Calculated properties

crystal & case & functional & remark & ionization potential (IP) at the face with the higher vacuum level [eV] & lower of the two faces' vacuum levels minus the valence band edge energy [eV] & electron affinity referenced to the higher of the slab's two vacuum levels [eV] & EA (lower-vacuum-level face) [eV] \\
\hline
freestanding (111)-oriented nonpolar Pbcn Hf0.5Zr0.5O2 thin film with a thickness of 2 cation layers & indexed with a = 4.9 Å, b = 5.7 Å, c = 5.2 Å, alternating Hf/Zr layers, no adsorbates & HSE06 on r²SCAN+rVV10 geometries & not checked against measurements; it may have no barrier to the lower form; only metastable; the k-mesh can miss a band edge & 7.85 & 7.61 & 2.53 & 2.30 \\